Relaxed structures from a DFT study of an adlayer of Cp on Al-terminated D023-ZrAl3(110)

They can include metastable forms and reference structures, such as a clean host or a free molecule. Learned potentials proposed many of the starting structures, and made any amorphous part.

A slab (Al66C5H5Zr18), relaxed in rev-vdW-DF2 with the first 48 atoms held:
94
Lattice="12.1265 0 0 -0.2084 12.1247 0 0 0 27.5" pbc="T T F"
Al 6.063 0 6
Al 0.993 1.01 6
Al 8.05 2.021 6
Al 2.979 3.031 6
Al 10.036 4.042 6
Al 4.966 5.052 6
Al -0.104 6.062 6
Al 6.952 7.073 6
Al 1.882 8.083 6
Al 8.938 9.094 6
Al 3.869 10.104 6
Al 10.925 11.114 6
Al 3.529 0.505 7.417
Zr 10.662 1.439 7.417
Zr 5.437 2.602 7.417
Al 0.444 3.537 7.417
Al 7.502 4.546 7.417
Zr 2.508 5.481 7.417
Zr 9.41 6.644 7.417
Al 4.416 7.579 7.417
Al 11.474 8.588 7.417
Zr 6.481 9.523 7.417
Zr 1.256 10.685 7.417
Al 8.389 11.62 7.417
Al 6.063 0 8.834
Al 0.993 1.01 8.834
Al 8.05 2.021 8.834
Al 2.979 3.031 8.834
Al 10.036 4.042 8.834
Al 4.966 5.052 8.834
Al -0.104 6.062 8.834
Al 6.952 7.073 8.834
Al 1.882 8.083 8.834
Al 8.938 9.094 8.834
Al 3.869 10.104 8.834
Al 10.925 11.114 8.834
Zr 3.451 0.581 10.25
Al 10.584 1.516 10.25
Al 5.515 2.525 10.25
Zr 0.522 3.46 10.25
Zr 7.423 4.623 10.25
Al 2.43 5.558 10.25
Al 9.488 6.567 10.25
Zr 4.495 7.502 10.25
Zr 11.396 8.665 10.25
Al 6.403 9.599 10.25
Al 1.334 10.608 10.25
Zr 8.467 11.543 10.25
Al 6.059 0 11.583
Al 8.05 2.025 11.583
Al 10.037 4.042 11.585
Al 12.02 6.066 11.587
Al 1.878 8.086 11.588
Al 3.868 10.102 11.585
Al 1.008 1.026 11.724
Al 2.967 3.02 11.72
Al 4.977 5.065 11.72
Al 6.937 7.058 11.723
Al 8.946 9.1 11.703
Al 10.918 11.106 11.704
Zr 10.658 1.449 13.043
Zr 5.449 2.591 13.046
Zr 9.414 6.635 13.046
Zr 6.471 9.526 13.043
Zr 1.264 10.681 13.046
Zr 2.495 5.494 13.051
Al 3.471 0.567 13.411
Al 0.503 3.482 13.408
Al 7.438 4.602 13.41
Al 4.473 7.52 13.408
Al 11.39 8.67 13.351
Al 8.502 11.509 13.443
Al 8.054 2.002 14.228
Al 10.033 4.038 14.229
Al 12.015 6.069 14.239
Al 1.875 8.09 14.239
Al 3.871 10.107 14.229
Al 5.873 12.12 14.227
Al 1.009 1.033 14.529
Al 2.969 3.022 14.53
Al 4.975 5.063 14.53
Al 6.931 7.055 14.529
Al 8.906 9.033 14.628
Al 10.984 11.147 14.63
C 9.655 9.356 16.72
C 10.668 10.416 16.72
H 9.896 8.304 16.881
H 11.728 10.22 16.896
C 8.418 9.975 17.065
C 9.992 11.623 17.069
H 10.67 0.477 17.16
H 7.462 9.461 17.158
C 8.624 11.356 17.229
H 7.849 12.095 17.424

A slab (Al66C5H5Zr18), relaxed in rev-vdW-DF2 with the first 48 atoms held:
94
Lattice="12.1265 0 0 -0.2084 12.1247 0 0 0 27.5" pbc="T T F"
Al 6.063 0 6
Al 0.993 1.01 6
Al 8.05 2.021 6
Al 2.979 3.031 6
Al 10.036 4.042 6
Al 4.966 5.052 6
Al -0.104 6.062 6
Al 6.952 7.073 6
Al 1.882 8.083 6
Al 8.938 9.094 6
Al 3.869 10.104 6
Al 10.925 11.114 6
Al 3.529 0.505 7.417
Zr 10.662 1.439 7.417
Zr 5.437 2.602 7.417
Al 0.444 3.537 7.417
Al 7.502 4.546 7.417
Zr 2.508 5.481 7.417
Zr 9.41 6.644 7.417
Al 4.416 7.579 7.417
Al 11.474 8.588 7.417
Zr 6.481 9.523 7.417
Zr 1.256 10.685 7.417
Al 8.389 11.62 7.417
Al 6.063 0 8.834
Al 0.993 1.01 8.834
Al 8.05 2.021 8.834
Al 2.979 3.031 8.834
Al 10.036 4.042 8.834
Al 4.966 5.052 8.834
Al -0.104 6.062 8.834
Al 6.952 7.073 8.834
Al 1.882 8.083 8.834
Al 8.938 9.094 8.834
Al 3.869 10.104 8.834
Al 10.925 11.114 8.834
Zr 3.451 0.581 10.25
Al 10.584 1.516 10.25
Al 5.515 2.525 10.25
Zr 0.522 3.46 10.25
Zr 7.423 4.623 10.25
Al 2.43 5.558 10.25
Al 9.488 6.567 10.25
Zr 4.495 7.502 10.25
Zr 11.396 8.665 10.25
Al 6.403 9.599 10.25
Al 1.334 10.608 10.25
Zr 8.467 11.543 10.25
Al 8.053 2.018 11.587
Al 10.034 4.042 11.585
Al 12.02 6.058 11.584
Al 1.887 8.085 11.584
Al 3.868 10.106 11.585
Al 5.857 12.122 11.588
Al 1.008 1.025 11.718
Al 2.969 3.018 11.72
Al 4.979 5.063 11.72
Al 6.938 7.058 11.718
Al 8.944 9.1 11.706
Al 10.918 11.109 11.706
Zr 10.661 1.45 13.042
Zr 5.451 2.588 13.049
Zr 2.496 5.493 13.044
Zr 9.411 6.635 13.044
Zr 6.471 9.524 13.042
Zr 1.265 10.684 13.044
Al 3.478 0.561 13.405
Al 0.506 3.486 13.408
Al 7.444 4.596 13.405
Al 4.469 7.518 13.408
Al 8.489 11.522 13.383
Al 11.348 8.712 13.485
Al 8.063 2.007 14.237
Al 10.039 4.044 14.23
Al 12.015 6.086 14.228
Al 1.858 8.09 14.228
Al 3.866 10.101 14.23
Al 5.869 12.112 14.237
Al 1.022 1.036 14.514
Al 2.973 3.022 14.529
Al 4.975 5.059 14.529
Al 6.927 7.043 14.514
Al 8.869 9.049 14.661
Al 10.968 11.185 14.661
H 8.552 11.476 16.701
C 9.323 10.712 16.794
C 9.103 9.308 16.878
C 10.725 10.944 16.882
C 10.384 8.686 17.121
H 8.131 8.86 17.096
C 11.357 9.667 17.123
H 11.165 11.919 17.098
H 10.547 7.615 17.227
H 0.303 9.513 17.23

A slab (Al66C5H5Zr18), relaxed in rev-vdW-DF2 with the first 48 atoms held:
94
Lattice="12.1265 0 0 -0.2084 12.1247 0 0 0 27.5" pbc="T T F"
Al 6.063 0 6
Al 0.993 1.01 6
Al 8.05 2.021 6
Al 2.979 3.031 6
Al 10.036 4.042 6
Al 4.966 5.052 6
Al -0.104 6.062 6
Al 6.952 7.073 6
Al 1.882 8.083 6
Al 8.938 9.094 6
Al 3.869 10.104 6
Al 10.925 11.114 6
Al 3.529 0.505 7.417
Zr 10.662 1.439 7.417
Zr 5.437 2.602 7.417
Al 0.444 3.537 7.417
Al 7.502 4.546 7.417
Zr 2.508 5.481 7.417
Zr 9.41 6.644 7.417
Al 4.416 7.579 7.417
Al 11.474 8.588 7.417
Zr 6.481 9.523 7.417
Zr 1.256 10.685 7.417
Al 8.389 11.62 7.417
Al 6.063 0 8.834
Al 0.993 1.01 8.834
Al 8.05 2.021 8.834
Al 2.979 3.031 8.834
Al 10.036 4.042 8.834
Al 4.966 5.052 8.834
Al -0.104 6.062 8.834
Al 6.952 7.073 8.834
Al 1.882 8.083 8.834
Al 8.938 9.094 8.834
Al 3.869 10.104 8.834
Al 10.925 11.114 8.834
Zr 3.451 0.581 10.25
Al 10.584 1.516 10.25
Al 5.515 2.525 10.25
Zr 0.522 3.46 10.25
Zr 7.423 4.623 10.25
Al 2.43 5.558 10.25
Al 9.488 6.567 10.25
Zr 4.495 7.502 10.25
Zr 11.396 8.665 10.25
Al 6.403 9.599 10.25
Al 1.334 10.608 10.25
Zr 8.467 11.543 10.25
Al 8.052 2.017 11.588
Al 10.034 4.041 11.585
Al -0.104 6.059 11.583
Al 1.886 8.084 11.583
Al 3.869 10.105 11.585
Al 5.858 12.122 11.587
Al 1.008 1.025 11.723
Al 2.969 3.018 11.72
Al 4.979 5.063 11.72
Al 6.937 7.058 11.723
Al 8.945 9.101 11.702
Al 10.917 11.107 11.704
Zr 10.658 1.448 13.046
Zr 2.497 5.492 13.046
Zr 9.414 6.634 13.044
Zr 6.472 9.527 13.046
Zr 1.266 10.682 13.043
Zr 5.451 2.59 13.051
Al 3.473 0.563 13.407
Al 0.508 3.48 13.411
Al 7.442 4.602 13.409
Al 4.473 7.516 13.41
Al 11.361 8.7 13.444
Al 8.474 11.538 13.351
Al 8.057 2.014 14.24
Al 10.039 4.045 14.229
Al 12.018 6.081 14.227
Al 1.864 8.088 14.228
Al 3.865 10.101 14.229
Al 5.862 12.118 14.239
Al 1.017 1.027 14.529
Al 2.971 3.02 14.53
Al 4.976 5.061 14.53
Al 6.934 7.052 14.528
Al 8.878 9.06 14.627
Al 10.957 11.174 14.633
C 9.185 9.855 16.72
C 10.266 10.844 16.72
H 8.134 10.116 16.859
H 10.092 11.905 16.917
C 9.773 8.605 17.061
C 11.459 10.139 17.073
H 9.237 7.661 17.157
C 11.16 8.779 17.229
H 0.322 10.586 17.162
H 11.88 7.987 17.424

A slab (Al66C5H5Zr18), relaxed in rev-vdW-DF2 with the first 48 atoms held:
94
Lattice="12.1265 0 0 -0.2084 12.1247 0 0 0 27.5" pbc="T T F"
Al 6.063 0 6
Al 0.993 1.01 6
Al 8.05 2.021 6
Al 2.979 3.031 6
Al 10.036 4.042 6
Al 4.966 5.052 6
Al -0.104 6.062 6
Al 6.952 7.073 6
Al 1.882 8.083 6
Al 8.938 9.094 6
Al 3.869 10.104 6
Al 10.925 11.114 6
Al 3.529 0.505 7.417
Zr 10.662 1.439 7.417
Zr 5.437 2.602 7.417
Al 0.444 3.537 7.417
Al 7.502 4.546 7.417
Zr 2.508 5.481 7.417
Zr 9.41 6.644 7.417
Al 4.416 7.579 7.417
Al 11.474 8.588 7.417
Zr 6.481 9.523 7.417
Zr 1.256 10.685 7.417
Al 8.389 11.62 7.417
Al 6.063 0 8.834
Al 0.993 1.01 8.834
Al 8.05 2.021 8.834
Al 2.979 3.031 8.834
Al 10.036 4.042 8.834
Al 4.966 5.052 8.834
Al -0.104 6.062 8.834
Al 6.952 7.073 8.834
Al 1.882 8.083 8.834
Al 8.938 9.094 8.834
Al 3.869 10.104 8.834
Al 10.925 11.114 8.834
Zr 3.451 0.581 10.25
Al 10.584 1.516 10.25
Al 5.515 2.525 10.25
Zr 0.522 3.46 10.25
Zr 7.423 4.623 10.25
Al 2.43 5.558 10.25
Al 9.488 6.567 10.25
Zr 4.495 7.502 10.25
Zr 11.396 8.665 10.25
Al 6.403 9.599 10.25
Al 1.334 10.608 10.25
Zr 8.467 11.543 10.25
Al 6.063 0.001 11.585
Al 8.058 2.023 11.586
Al 10.033 4.033 11.587
Al -0.105 6.061 11.585
Al 1.884 8.091 11.587
Al 3.86 10.101 11.588
Al 1.005 1.023 11.708
Al 2.976 3.028 11.708
Al 4.981 5.069 11.718
Al 6.936 7.057 11.719
Al 8.941 9.097 11.708
Al 10.911 11.102 11.709
Zr 5.464 2.597 13.042
Zr 2.5 5.51 13.042
Zr 9.417 6.616 13.042
Zr 6.452 9.531 13.043
Zr 10.685 1.417 13.082
Zr 1.234 10.705 13.072
Al 3.471 0.584 13.401
Al 0.526 3.476 13.415
Al 7.441 4.606 13.419
Al 4.475 7.522 13.418
Al 11.392 8.647 13.411
Al 8.453 11.54 13.419
Al 6.065 0.002 14.241
Al 8.065 2.019 14.234
Al 10.04 4.026 14.236
Al -0.105 6.062 14.241
Al 1.876 8.102 14.236
Al 3.849 10.111 14.239
Al 3.002 3.056 14.493
Al 4.975 5.064 14.534
Al 6.941 7.063 14.534
Al 8.912 9.069 14.492
Al 1.045 1.046 14.628
Al 10.887 11.066 14.634
C 10.905 0.423 16.911
C 1.076 0.535 16.897
H 9.854 0.703 16.93
C 11.993 1.31 16.898
H 11.931 2.397 16.93
H 1.19 10.449 16.945
C 11.21 11.209 16.916
C 0.502 11.291 16.921
H 2.082 0.917 17.068
H 10.637 10.311 17.146

A slab (Al66C5H5Zr18), relaxed in rev-vdW-DF2 with the first 48 atoms held:
94
Lattice="12.1265 0 0 -0.2084 12.1247 0 0 0 27.5" pbc="T T F"
Al 6.063 0 6
Al 0.993 1.01 6
Al 8.05 2.021 6
Al 2.979 3.031 6
Al 10.036 4.042 6
Al 4.966 5.052 6
Al -0.104 6.062 6
Al 6.952 7.073 6
Al 1.882 8.083 6
Al 8.938 9.094 6
Al 3.869 10.104 6
Al 10.925 11.114 6
Al 3.529 0.505 7.417
Zr 10.662 1.439 7.417
Zr 5.437 2.602 7.417
Al 0.444 3.537 7.417
Al 7.502 4.546 7.417
Zr 2.508 5.481 7.417
Zr 9.41 6.644 7.417
Al 4.416 7.579 7.417
Al 11.474 8.588 7.417
Zr 6.481 9.523 7.417
Zr 1.256 10.685 7.417
Al 8.389 11.62 7.417
Al 6.063 0 8.834
Al 0.993 1.01 8.834
Al 8.05 2.021 8.834
Al 2.979 3.031 8.834
Al 10.036 4.042 8.834
Al 4.966 5.052 8.834
Al -0.104 6.062 8.834
Al 6.952 7.073 8.834
Al 1.882 8.083 8.834
Al 8.938 9.094 8.834
Al 3.869 10.104 8.834
Al 10.925 11.114 8.834
Zr 3.451 0.581 10.25
Al 10.584 1.516 10.25
Al 5.515 2.525 10.25
Zr 0.522 3.46 10.25
Zr 7.423 4.623 10.25
Al 2.43 5.558 10.25
Al 9.488 6.567 10.25
Zr 4.495 7.502 10.25
Zr 11.396 8.665 10.25
Al 6.403 9.599 10.25
Al 1.334 10.608 10.25
Zr 8.467 11.543 10.25
Al 6.066 0.008 11.586
Al 8.041 2.018 11.588
Al 10.035 4.042 11.585
Al -0.096 6.065 11.587
Al 1.88 8.074 11.588
Al 3.869 10.103 11.585
Al 0.996 1.013 11.708
Al 2.966 3.017 11.709
Al 4.977 5.063 11.707
Al 6.949 7.069 11.709
Al 8.955 9.11 11.718
Al 10.909 11.098 11.719
Zr 10.633 1.447 13.043
Zr 9.438 6.637 13.042
Zr 6.474 9.55 13.042
Zr 1.264 10.656 13.043
Zr 5.415 2.623 13.078
Zr 2.531 5.458 13.078
Al 3.447 0.565 13.415
Al 0.506 3.455 13.417
Al 7.443 4.625 13.404
Al 4.497 7.522 13.403
Al 11.416 8.645 13.418
Al 8.449 11.561 13.419
Al 6.06 0.015 14.233
Al 8.032 2.026 14.238
Al 10.037 4.042 14.242
Al -0.087 6.057 14.235
Al 1.889 8.064 14.239
Al 3.87 10.104 14.242
Al 0.968 0.983 14.491
Al 6.975 7.095 14.496
Al 8.949 9.103 14.534
Al 10.915 11.102 14.534
Al 2.936 2.985 14.634
Al 5.009 5.098 14.623
H 5.097 2.027 16.914
C 4.598 2.993 16.9
C 3.187 3.208 16.92
C 5.235 4.25 16.877
C 2.962 4.617 16.92
C 4.216 5.263 16.888
H 6.309 4.417 16.954
H 1.993 5.109 16.95
H 4.38 6.336 16.984
H 2.44 2.453 17.165

A slab (Al66C10H10Zr18), relaxed in rev-vdW-DF2 with the first 48 atoms held:
104
Lattice="12.1265 0 0 -0.2084 12.1247 0 0 0 27.5" pbc="T T F"
Al 6.063 0 6
Al 0.993 1.01 6
Al 8.05 2.021 6
Al 2.979 3.031 6
Al 10.036 4.042 6
Al 4.966 5.052 6
Al -0.104 6.062 6
Al 6.952 7.073 6
Al 1.882 8.083 6
Al 8.938 9.094 6
Al 3.869 10.104 6
Al 10.925 11.114 6
Al 3.529 0.505 7.417
Zr 10.662 1.439 7.417
Zr 5.437 2.602 7.417
Al 0.444 3.537 7.417
Al 7.502 4.546 7.417
Zr 2.508 5.481 7.417
Zr 9.41 6.644 7.417
Al 4.416 7.579 7.417
Al 11.474 8.588 7.417
Zr 6.481 9.523 7.417
Zr 1.256 10.685 7.417
Al 8.389 11.62 7.417
Al 6.063 0 8.834
Al 0.993 1.01 8.834
Al 8.05 2.021 8.834
Al 2.979 3.031 8.834
Al 10.036 4.042 8.834
Al 4.966 5.052 8.834
Al -0.104 6.062 8.834
Al 6.952 7.073 8.834
Al 1.882 8.083 8.834
Al 8.938 9.094 8.834
Al 3.869 10.104 8.834
Al 10.925 11.114 8.834
Zr 3.451 0.581 10.25
Al 10.584 1.516 10.25
Al 5.515 2.525 10.25
Zr 0.522 3.46 10.25
Zr 7.423 4.623 10.25
Al 2.43 5.558 10.25
Al 9.488 6.567 10.25
Zr 4.495 7.502 10.25
Zr 11.396 8.665 10.25
Al 6.403 9.599 10.25
Al 1.334 10.608 10.25
Zr 8.467 11.543 10.25
Al 8.047 2.027 11.584
Al 10.034 4.045 11.587
Al 12.019 6.065 11.587
Al 1.874 8.083 11.585
Al 3.871 10.107 11.583
Al 5.853 12.123 11.583
Al 1.007 1.026 11.724
Al 2.965 3.019 11.717
Al 4.971 5.058 11.705
Al 6.945 7.065 11.708
Al 8.947 9.103 11.702
Al 10.919 11.108 11.702
Zr 10.652 1.455 13.044
Zr 5.443 2.588 13.041
Zr 2.493 5.488 13.046
Zr 9.412 6.645 13.041
Zr 6.479 9.525 13.038
Zr 1.27 10.677 13.043
Al 11.399 8.669 13.346
Al 3.474 0.556 13.398
Al 0.491 3.487 13.394
Al 7.402 4.639 13.379
Al 8.495 11.522 13.432
Al 4.532 7.461 13.474
Al 8.041 2.017 14.228
Al 10.019 4.051 14.231
Al 12.017 6.073 14.234
Al 1.898 8.083 14.231
Al 3.879 10.084 14.223
Al 5.868 12.117 14.223
Al 1.011 1.034 14.514
Al 2.947 3.003 14.502
Al 4.917 4.981 14.648
Al 6.999 7.101 14.643
Al 8.931 9.065 14.605
Al 10.988 11.154 14.614
H 7.302 4.684 16.69
C 9.62 9.414 16.721
C 10.704 10.4 16.713
C 6.527 5.443 16.786
C 5.125 5.202 16.871
C 6.739 6.847 16.886
H 9.802 8.354 16.91
H 11.754 10.136 16.853
C 10.12 11.654 17.049
H 10.868 0.472 17.137
H 4.69 4.223 17.079
C 4.486 6.472 17.122
H 7.708 7.29 17.12
C 5.454 7.458 17.133
C 8.432 10.123 17.074
H 3.413 6.621 17.223
H 5.275 8.527 17.244
H 7.439 9.687 17.167
C 8.734 11.483 17.221
H 8.223 0.153 17.412

A slab (Al66C10H10Zr18), relaxed in rev-vdW-DF2 with the first 48 atoms held:
104
Lattice="12.1265 0 0 -0.2084 12.1247 0 0 0 27.5" pbc="T T F"
Al 6.063 0 6
Al 0.993 1.01 6
Al 8.05 2.021 6
Al 2.979 3.031 6
Al 10.036 4.042 6
Al 4.966 5.052 6
Al -0.104 6.062 6
Al 6.952 7.073 6
Al 1.882 8.083 6
Al 8.938 9.094 6
Al 3.869 10.104 6
Al 10.925 11.114 6
Al 3.529 0.505 7.417
Zr 10.662 1.439 7.417
Zr 5.437 2.602 7.417
Al 0.444 3.537 7.417
Al 7.502 4.546 7.417
Zr 2.508 5.481 7.417
Zr 9.41 6.644 7.417
Al 4.416 7.579 7.417
Al 11.474 8.588 7.417
Zr 6.481 9.523 7.417
Zr 1.256 10.685 7.417
Al 8.389 11.62 7.417
Al 6.063 0 8.834
Al 0.993 1.01 8.834
Al 8.05 2.021 8.834
Al 2.979 3.031 8.834
Al 10.036 4.042 8.834
Al 4.966 5.052 8.834
Al -0.104 6.062 8.834
Al 6.952 7.073 8.834
Al 1.882 8.083 8.834
Al 8.938 9.094 8.834
Al 3.869 10.104 8.834
Al 10.925 11.114 8.834
Zr 3.451 0.581 10.25
Al 10.584 1.516 10.25
Al 5.515 2.525 10.25
Zr 0.522 3.46 10.25
Zr 7.423 4.623 10.25
Al 2.43 5.558 10.25
Al 9.488 6.567 10.25
Zr 4.495 7.502 10.25
Zr 11.396 8.665 10.25
Al 6.403 9.599 10.25
Al 1.334 10.608 10.25
Zr 8.467 11.543 10.25
Al 6.068 0.001 11.582
Al 8.047 2.025 11.587
Al 10.036 4.042 11.59
Al -0.102 6.058 11.587
Al 1.877 8.082 11.582
Al 3.869 10.104 11.581
Al 0.999 1.019 11.705
Al 2.97 3.024 11.703
Al 4.975 5.059 11.703
Al 6.947 7.064 11.705
Al 8.953 9.107 11.723
Al 10.91 11.101 11.723
Zr 10.649 1.448 13.046
Zr 5.44 2.601 13.042
Zr 2.505 5.483 13.042
Zr 9.423 6.636 13.046
Zr 6.473 9.537 13.041
Zr 1.264 10.671 13.041
Al 3.417 0.608 13.44
Al 0.523 3.455 13.351
Al 7.423 4.628 13.352
Al 4.528 7.476 13.439
Al 11.42 8.642 13.399
Al 8.443 11.566 13.399
Al 6.044 0.002 14.223
Al 8.041 2.026 14.233
Al 10.036 4.042 14.243
Al -0.096 6.057 14.233
Al 1.901 8.082 14.223
Al 3.868 10.104 14.221
Al 8.959 9.118 14.517
Al 10.904 11.09 14.517
Al 0.932 0.975 14.625
Al 2.995 3.071 14.609
Al 4.95 5.012 14.609
Al 7.014 7.108 14.625
C 1.216 1.6 16.719
C 2.135 2.74 16.735
C 5.81 5.345 16.735
C 6.727 6.485 16.72
H 1.802 3.774 16.832
H 6.142 4.311 16.833
H 0.149 1.709 16.925
H 7.795 6.377 16.926
C 1.995 0.451 17.071
C 3.415 2.233 17.075
C 4.529 5.851 17.075
C 5.948 7.634 17.07
H 6.332 8.651 17.146
H 1.402 11.559 17.147
C 3.329 0.833 17.236
H 4.322 2.824 17.195
H 3.622 5.259 17.195
C 4.614 7.251 17.236
H 4.167 0.166 17.43
H 3.776 7.918 17.429

A slab (Al66C10H10Zr18), relaxed in rev-vdW-DF2 with the first 48 atoms held:
104
Lattice="12.1265 0 0 -0.2084 12.1247 0 0 0 27.5" pbc="T T F"
Al 6.063 0 6
Al 0.993 1.01 6
Al 8.05 2.021 6
Al 2.979 3.031 6
Al 10.036 4.042 6
Al 4.966 5.052 6
Al -0.104 6.062 6
Al 6.952 7.073 6
Al 1.882 8.083 6
Al 8.938 9.094 6
Al 3.869 10.104 6
Al 10.925 11.114 6
Al 3.529 0.505 7.417
Zr 10.662 1.439 7.417
Zr 5.437 2.602 7.417
Al 0.444 3.537 7.417
Al 7.502 4.546 7.417
Zr 2.508 5.481 7.417
Zr 9.41 6.644 7.417
Al 4.416 7.579 7.417
Al 11.474 8.588 7.417
Zr 6.481 9.523 7.417
Zr 1.256 10.685 7.417
Al 8.389 11.62 7.417
Al 6.063 0 8.834
Al 0.993 1.01 8.834
Al 8.05 2.021 8.834
Al 2.979 3.031 8.834
Al 10.036 4.042 8.834
Al 4.966 5.052 8.834
Al -0.104 6.062 8.834
Al 6.952 7.073 8.834
Al 1.882 8.083 8.834
Al 8.938 9.094 8.834
Al 3.869 10.104 8.834
Al 10.925 11.114 8.834
Zr 3.451 0.581 10.25
Al 10.584 1.516 10.25
Al 5.515 2.525 10.25
Zr 0.522 3.46 10.25
Zr 7.423 4.623 10.25
Al 2.43 5.558 10.25
Al 9.488 6.567 10.25
Zr 4.495 7.502 10.25
Zr 11.396 8.665 10.25
Al 6.403 9.599 10.25
Al 1.334 10.608 10.25
Zr 8.467 11.543 10.25
Al 8.048 2.027 11.584
Al 10.034 4.045 11.587
Al 12.019 6.065 11.587
Al 1.873 8.083 11.585
Al 3.871 10.107 11.583
Al 5.853 12.123 11.582
Al 1.007 1.026 11.724
Al 2.965 3.019 11.717
Al 4.971 5.058 11.705
Al 6.945 7.065 11.708
Al 8.947 9.102 11.701
Al 10.918 11.108 11.703
Zr 10.652 1.456 13.044
Zr 5.443 2.588 13.041
Zr 2.493 5.488 13.046
Zr 9.412 6.645 13.04
Zr 6.479 9.525 13.039
Zr 1.269 10.677 13.043
Al 11.399 8.67 13.347
Al 3.473 0.556 13.398
Al 0.491 3.488 13.394
Al 7.402 4.639 13.379
Al 8.496 11.523 13.432
Al 4.532 7.461 13.474
Al 8.042 2.016 14.228
Al 10.019 4.051 14.231
Al 12.018 6.073 14.234
Al 1.898 8.083 14.231
Al 3.879 10.085 14.223
Al 5.869 12.117 14.223
Al 1.011 1.035 14.515
Al 2.947 3.003 14.501
Al 4.916 4.982 14.647
Al 7.001 7.1 14.644
Al 8.931 9.066 14.603
Al 10.988 11.154 14.616
H 7.249 4.632 16.69
C 9.653 9.411 16.722
C 10.702 10.435 16.714
C 6.496 5.413 16.785
C 5.091 5.215 16.883
C 6.752 6.813 16.873
H 9.869 8.354 16.892
H 11.758 10.207 16.873
H 10.784 0.505 17.139
H 4.624 4.25 17.085
C 4.49 6.505 17.128
H 7.735 7.222 17.111
C 5.487 7.462 17.128
C 8.441 10.075 17.071
C 10.071 11.668 17.054
H 3.422 6.686 17.233
H 5.338 8.535 17.235
H 7.465 9.603 17.167
C 8.694 11.448 17.222
H 8.154 0.089 17.412

A slab (Al66C10H10Zr18), relaxed in rev-vdW-DF2 with the first 48 atoms held:
104
Lattice="12.1265 0 0 -0.2084 12.1247 0 0 0 27.5" pbc="T T F"
Al 6.063 0 6
Al 0.993 1.01 6
Al 8.05 2.021 6
Al 2.979 3.031 6
Al 10.036 4.042 6
Al 4.966 5.052 6
Al -0.104 6.062 6
Al 6.952 7.073 6
Al 1.882 8.083 6
Al 8.938 9.094 6
Al 3.869 10.104 6
Al 10.925 11.114 6
Al 3.529 0.505 7.417
Zr 10.662 1.439 7.417
Zr 5.437 2.602 7.417
Al 0.444 3.537 7.417
Al 7.502 4.546 7.417
Zr 2.508 5.481 7.417
Zr 9.41 6.644 7.417
Al 4.416 7.579 7.417
Al 11.474 8.588 7.417
Zr 6.481 9.523 7.417
Zr 1.256 10.685 7.417
Al 8.389 11.62 7.417
Al 6.063 0 8.834
Al 0.993 1.01 8.834
Al 8.05 2.021 8.834
Al 2.979 3.031 8.834
Al 10.036 4.042 8.834
Al 4.966 5.052 8.834
Al -0.104 6.062 8.834
Al 6.952 7.073 8.834
Al 1.882 8.083 8.834
Al 8.938 9.094 8.834
Al 3.869 10.104 8.834
Al 10.925 11.114 8.834
Zr 3.451 0.581 10.25
Al 10.584 1.516 10.25
Al 5.515 2.525 10.25
Zr 0.522 3.46 10.25
Zr 7.423 4.623 10.25
Al 2.43 5.558 10.25
Al 9.488 6.567 10.25
Zr 4.495 7.502 10.25
Zr 11.396 8.665 10.25
Al 6.403 9.599 10.25
Al 1.334 10.608 10.25
Zr 8.467 11.543 10.25
Al 6.068 0.001 11.582
Al 8.047 2.025 11.587
Al 10.036 4.042 11.589
Al -0.102 6.058 11.587
Al 1.877 8.082 11.582
Al 3.869 10.104 11.581
Al 0.999 1.019 11.704
Al 2.97 3.024 11.704
Al 4.975 5.059 11.704
Al 6.947 7.064 11.704
Al 8.953 9.107 11.723
Al 10.911 11.101 11.723
Zr 10.649 1.448 13.046
Zr 5.44 2.601 13.042
Zr 2.506 5.483 13.043
Zr 9.424 6.636 13.046
Zr 6.473 9.537 13.041
Zr 1.264 10.671 13.041
Al 0.523 3.456 13.35
Al 7.424 4.628 13.35
Al 3.417 0.608 13.44
Al 4.529 7.475 13.441
Al 11.421 8.643 13.399
Al 8.443 11.566 13.399
Al 6.045 0.002 14.223
Al 8.041 2.026 14.233
Al 10.036 4.042 14.243
Al -0.095 6.058 14.233
Al 1.902 8.082 14.223
Al 3.869 10.104 14.221
Al 8.96 9.118 14.516
Al 10.905 11.091 14.517
Al 0.932 0.975 14.621
Al 2.994 3.072 14.612
Al 4.953 5.012 14.611
Al 7.016 7.109 14.623
C 1.211 1.635 16.717
C 2.172 2.739 16.732
C 5.802 5.345 16.734
C 6.74 6.468 16.718
H 6.118 4.306 16.84
H 0.145 1.782 16.902
H 1.875 3.782 16.852
H 7.808 6.342 16.912
C 1.942 0.457 17.069
C 3.432 2.182 17.083
C 4.531 5.874 17.081
C 5.984 7.631 17.071
H 6.388 8.64 17.147
H 1.31 11.581 17.146
C 3.291 0.789 17.241
H 4.361 2.738 17.199
H 3.614 5.299 17.2
C 4.643 7.272 17.241
H 4.101 0.089 17.438
H 3.819 7.955 17.437
